Simulation summary

| crystal | system | method | remark | +1/0 CTL relative to the Si0.5Ge0.5 VBM [eV] | 0/-1 CTL relative to the Si0.5Ge0.5 VBM [eV] |
|---|---|---|---|---|---|
| Ge dangling bond backed by Si_2Ge, with added O, in the interface region of SiO2 on a strain-relaxed Si0.5Ge0.5(001) substrate | distance from interface 1 into the Si0.5Ge0.5: 0.9 Å | HISS | one site in one model; a lower structure may be missing; the passivant also bonds to other atoms; its rebonding leaves an atom further out short of a bond; the same calculation in HSE06 missed its lab check | 0.15 | 1.07 |